First-principles data

V2O5 [Fdd2, orthorhombic]
functional: r2SCAN+rVV10
formation energy: -2.4 eV per atom
lab value: V2O5 (orthorhombic, Pmmn): formation enthalpy = -1551 kJ/mol (298 K)

Ti2Fe2Co2SnGe [P-4m2, tetragonal]
functional: r2SCAN
volume: 13 Å³ per atom

Na3Si3N5 [Cm]
functional: a learned potential, harmonic, on a structure that the potential relaxed and DFT didn't
lowest optical phonon at Γ (negative if imaginary) by a learned potential: 50 cm⁻¹
highest phonon at Γ without the LO shift by a learned potential: 1109 cm⁻¹
lowest phonon among the waves that double the cell (negative if imaginary) by a learned potential: 25 cm⁻¹
most imaginary phonon (negative, or 0 if there is none) by a learned potential: 0 cm⁻¹
top of the phonon spectrum by a learned potential: 1147 cm⁻¹
mean phonon frequency by a learned potential: 475 cm⁻¹

Na2Mn3SiO6 [P-31m]
functional: r2SCAN+U
bulk modulus: 120 GPa